{"compound": "RbNaTiO3", "space_group": "C2/c, monoclinic", "method": "GW (G0W0 from r2SCAN)", "calculated direct band gap [eV]": 6.36, "Z factor at the valence band edge": 0.76, "spectral weight of the quasiparticle peak at the CBM": 0.76, "calculated Eg^SOC [eV]": 6.31, "calculated lowest direct bandgap including spin-orbit interaction [eV]": 6.36}
{"compound": "Ag3Au3In2", "space_group": "Pmmm, orthorhombic", "method": "r2SCAN meta-GGA", "bare plasma frequency ωpl [eV]": 7.71, "vF,rms [×10⁵ m/s]": 12.4, "product of electrical resistivity ρ and carrier mean free path λ [×10⁻¹⁶ Ω m²]": 10.5, "ωp,min [eV]": 7.53, "largest intraband plasma frequency [eV]": 7.86, "ρλ along the most favorable axis [×10⁻¹⁶ Ω m²]": 10.1}
{"compound": "LiSr3MoO6", "space_group": "C2/c, monoclinic", "method": "r2SCAN+U", "stiffness coefficient c11 [GPa]": 172, "stiffness coefficient c12 [GPa]": 58.1, "stiffness coefficient c13 [GPa]": 72.5, "stiffness coefficient c22 [GPa]": 185, "stiffness coefficient c23 [GPa]": 78.9, "stiffness coefficient c33 [GPa]": 152}
{"compound": "Na2Hf2SnTe6", "space_group": "C2/m, monoclinic", "method": "r2SCAN+rVV10", "convex hull distance ΔE_hull [meV/atom]": 13, "cohesive energy (E_coh) [eV per atom]": 4.00, "crystallographic density Dx [g/cc]": 6.19, "energy of formation including the spin-orbit interaction [eV per atom]": -0.892}
{"compound": "HfMn4Sn", "space_group": "F-43m, cubic", "method": "r2SCAN meta-GGA", "nearest-neighbour spacing d(Mn–Mn) [angstrom]": 2.55, "Hf–Mn nearest-neighbor distance [angstrom]": 3.00, "Mn–Sn nearest-neighbor distance [angstrom]": 3.00}
{"compound": "Rb2AuGaH6", "space_group": "Cm, monoclinic", "method": "r2SCAN meta-GGA", "occupation n_4p per Rb atom": 6.0, "occupied Rb 4p band center relative to the valence band maximum [eV]": -9.90, "occupation n_5d per Au atom": 9.7, "occupied Au 5d band center relative to the valence band maximum [eV]": -1.52, "occupation n_4s per Ga atom": 0.9, "occupied Ga 4s band center relative to the valence band maximum [eV]": -6.07}
{"compound": "Fr5ClF4", "space_group": "C2/m, monoclinic", "method": "r2SCAN+rVV10", "CB effective mass me* at 17° from the a* direction [m_0]": 0.33, "electron effective mass along [010] [m_0]": 0.34, "electron effective mass me* at 17° from c [m_0]": 0.35}
{"compound": "AgCuF4", "space_group": "P21/c", "method": "r2SCAN+U", "average Bader charge of Ag [e]": 1.28, "average Bader charge of Cu [e]": 1.46, "average Bader charge of F [e]": -0.68}
{"compound": "TlNpF5", "space_group": "Immm, orthorhombic", "method": "r2SCAN meta-GGA", "mean atomic volume [Å^3/atom]": 24.3}
{"compound": "Hg2CdO2(SO4)", "space_group": "P-1", "method": "r2SCAN meta-GGA", "K/μ": 3.67, "longitudinal wave speed cL [km s⁻¹]": 3.47, "transverse speed of sound [km s⁻¹]": 1.55, "average speed of sound [km s⁻¹]": 1.75, "Debye temperature θD [K]": 213, "amorphous limit of the lattice thermal conductivity [W/(m K)]": 0.61}
{"compound": "PdPtGe2", "space_group": "Pmc21, orthorhombic", "method": "r2SCAN meta-GGA", "occupation n_4p per Ge atom": 2.6, "centre of gravity of the occupied Ge 4p states with respect to the Fermi energy [eV]": -4.34}
{"compound": "Hf6P2N", "space_group": "C2/m, monoclinic", "method": "r2SCAN meta-GGA", "Hf–N nearest-neighbor distance [angstrom]": 2.21, "Hf–P nearest-neighbor distance [angstrom]": 2.64}
{"compound": "WMo3", "space_group": "Cmmm, orthorhombic", "method": "r2SCAN meta-GGA", "stiffness coefficient c11 [GPa]": 509, "stiffness coefficient c12 [GPa]": 172, "stiffness coefficient c13 [GPa]": 172, "stiffness coefficient c22 [GPa]": 459, "stiffness coefficient c23 [GPa]": 223, "stiffness coefficient c33 [GPa]": 456}
{"compound": "La4MgAg5", "space_group": "P4/mmm", "method": "r2SCAN meta-GGA", "enthalpy of formation [eV per atom]": -0.22}
{"compound": "Ag8Ga3", "space_group": "C2/m, monoclinic", "method": "r2SCAN meta-GGA", "calculated band gap [eV]": 0.00}
{"compound": "Y5Pd4Pt", "space_group": "P4/mmm, tetragonal", "method": "r2SCAN meta-GGA", "enthalpy of formation [eV per atom]": -0.97}
{"compound": "Sc6AuAl3", "space_group": "P21/m", "method": "r2SCAN meta-GGA", "Bader volume averaged over Sc sites [Å3]": 13.4, "Bader volume averaged over Au sites [Å3]": 34.8, "Bader volume averaged over Al sites [Å3]": 30.2}
{"compound": "BiMnS2Br", "space_group": "C2/m, monoclinic", "method": "r2SCAN meta-GGA", "compression modulus [GPa]": 42}
{"compound": "Ba3Pd2Ag7", "space_group": "R-3m, rhombohedral", "method": "r2SCAN meta-GGA", "EFG Vzz (Pd) [×10²¹ V/m²]": -5.27, "palladium electric field gradient (EFG) asymmetry parameter": 0.00, "Pd quadrupolar coupling constant CQ (absolute value) [MHz]": 84.2, "Pd NQR frequency ν_NQR (highest line) [MHz]": 25.3}
{"compound": "SrCa3Cu2O6", "space_group": "Cm, monoclinic", "method": "r2SCAN+U", "Cu–O nearest-neighbor distance [angstrom]": 1.91, "Ca–O nearest-neighbor distance [angstrom]": 2.34, "Sr–O nearest-neighbor distance [angstrom]": 2.40}
{"compound": "RaMn2O3", "space_group": "Immm, orthorhombic", "method": "r2SCAN+U", "enthalpy of formation [eV per atom]": -2.24}
{"compound": "Sr2NiNbO6", "space_group": "C2/m, monoclinic", "method": "r2SCAN+U", "EFG Vzz (Sr) [×10²¹ V/m²]": -0.90, "strontium electric field gradient (EFG) asymmetry parameter": 0.46, "Sr quadrupolar coupling constant CQ (absolute value) [MHz]": 6.64, "Sr NQR frequency ν_NQR (highest line) [MHz]": 1.09, "EFG Vzz (Ni) [×10²¹ V/m²]": 0.35, "nickel electric field gradient (EFG) asymmetry parameter": 0.23}
{"compound": "Pd9Cu2Te", "space_group": "P4/mmm, tetragonal", "method": "r2SCAN meta-GGA", "DOS(EF) [per eV per atom]": 1.00}
{"compound": "La3Ir2B2N3", "space_group": "I4/mmm, tetragonal", "method": "r2SCAN meta-GGA", "mean atomic volume [Å^3/atom]": 15.1}
{"compound": "Sc4Rh5Al", "space_group": "P4/mmm, tetragonal", "method": "r2SCAN meta-GGA", "compression modulus [GPa]": 161}
{"compound": "C4H3BrN2O", "space_group": "P21/c", "method": "r2SCAN + spin-orbit coupling", "energy separation of the spin-split valence bands [meV]": 0.00, "valence-band spin-splitting strength αv [eV Å]": 0.00, "spin-splitting energy ΔE (CB) [meV]": 0.00, "conduction-band spin-splitting coefficient α [eV Å]": 0.00}
{"compound": "U5Ge4", "space_group": "P63/mcm", "method": "r2SCAN meta-GGA", "partial DOS of U 6d states at EF per eV and U atom": 0.19, "partial DOS of U 5f states at EF per eV and U atom": 1.17, "partial DOS of Ge 4s states at EF per eV and Ge atom": 0.007, "partial DOS of Ge 4p states at EF per eV and Ge atom": 0.15}
{"compound": "Ba9Nb2O(CN2)N8", "space_group": "P-1, triclinic", "method": "r2SCAN shifted to the HSE06 gap", "refractive index n (λ → ∞)": 2.32, "ion-clamped dielectric constant": 5.38, "refractive index at 589 nm": 2.46, "birefringence in the long-wavelength limit": 0.093, "birefringence value (Δn) at λ = 589 nm": 0.104, "Vd": 10}
{"compound": "Nb4SiC2", "space_group": "Cmcm, orthorhombic", "method": "r2SCAN meta-GGA", "Bader volume averaged over Nb sites [Å3]": 13.4, "Bader volume averaged over Si sites [Å3]": 18.6, "Bader volume averaged over C sites [Å3]": 11.6}
{"compound": "Mn2RhCu", "space_group": "Pmm2, orthorhombic", "method": "r2SCAN meta-GGA", "shear modulus of elasticity [GPa]": 59.4, "Young's modulus [GPa]": 156, "Poisson's ratio": 0.31, "crystallographic density Dx [g/cc]": 8.51, "modulus of hydrostatic compression [GPa]": 135, "universal anisotropy factor AU": 4.0}
{"compound": "CsY(SeO3)2", "space_group": "Pa-3, cubic", "method": "r2SCAN meta-GGA", "dE_g/dP [meV/GPa]": -41.8, "calculated ∂Eg/∂(ln V) [eV]": 1.55, "calculated volume deformation potential of the minimum direct band gap [eV]": 1.55, "modulus of hydrostatic compression [GPa]": 37.1}
{"compound": "AgSnTe3", "space_group": "C2/m, monoclinic", "method": "r2SCAN+rVV10", "partial DOS of Ag 4d states at EF per eV and Ag atom": 0.054, "partial DOS of Sn 5s states at EF per eV and Sn atom": 0.056, "partial DOS of Sn 5p states at EF per eV and Sn atom": 0.054, "partial DOS of Te 5s states at EF per eV and Te atom": 0.004, "partial DOS of Te 5p states at EF per eV and Te atom": 0.19}